Formula  Symmetry  Case  Method  Outward shift δz of outer Na atoms with respect to mid-slab [Å]
NaHoGeO4  Pnma  (101) surface, ending in half a plane of Na over 3 O  DFT (r2SCAN)  -0.30